Simulation summary

rutile GeO₂, technetium at the germanium position, charge +1, spin 1, about C2h symmetry, nucleus: O with 2 Ge at 1.88 to 1.92 Å and 1 Tc at 1.94 Å, 1.94 Å from the atom with the most spin, mean of 2 alike by HSE (remark: the ground state is unsure) -> ¹⁷O principal hyperfine coupling constant (smallest in magnitude) 1.08 MHz, ¹⁷O A-tensor eigenvalue of intermediate magnitude 5.95 MHz, ¹⁷O principal hyperfine coupling constant (largest in magnitude) -13.3 MHz, core correction A_1c to the ¹⁷O Fermi-contact hyperfine coupling 5.19 MHz
S diffusion along the coincidence interface of Rh(111) with Ti-terminated TiN(111), matched at 16:13 surface cells, rotated by 13.9°, TiN strained by -0.4% and -0.4% by r²SCAN (remark: this method missed its lab check; an idealized interface; may depend on the cell's width) -> migration energy of the S–vacancy pair on Rh sites along [1̄01] 1.97 eV, migration energy of the S–vacancy pair on Rh sites along [12̄1] 1.97 eV
alpha-Al₂O₃, nitrogen at the oxygen position, total spin moment of 0 μB in the +3 charge state and 1 μB in the +2 charge state by HSE (remark: it has rearranged away from the named sites; a lower electronic state was found; from an extrapolated curve; such barriers missed their lab check, and real ones can be far lower) -> classical barrier for electron capture at charge state +3 (configuration-coordinate diagram) 0.39 eV
gas-phase reaction VMe4 → VMe3 + Me by a collision-limit estimate on ωB97M(2)//PBE0-D3(BJ) (remark: not checked against measurements) -> log₁₀ of the upper-bound high-pressure-limit rate coefficient in s⁻¹ at 400 °C 0.0